DFT results

1. Rh2Co7Ag3 (space group P3m1, no. 156), Al_Co (site 7 of 7), dopant: Al, 14.3%: PBEsol density of states within about 0.4 eV of the Fermi level 0.956 states/eV per atom, spin polarisation near the Fermi level -49.90 %, net spin moment of the cell 11.12 μB, largest spin moment on one atom 1.821 μB
2. NbSi2C3 (space group P3m1), neutral Nb interstitial, 24-atom cell: SCAN density of states within about 0.4 eV of the Fermi level 0.233 states/eV per atom
3. GeSi2N4 (space group P21/m, no. 11), C_N (site 1 of 4), dopant: C, 12.5%: r²SCAN+rVV10 (remark: doubtful) net spin moment of the cell 0.111 μB, largest spin moment on one atom 0.053 μB
4. In2PAs (space group P-4m2): PBE elastic constant C44 36.22 GPa, Poisson's ratio (Hill average) 0.279, longitudinal speed of sound in a polycrystal 4.255 km/s, transverse speed of sound in a polycrystal 2.354 km/s, elastic Debye temperature 257.2 K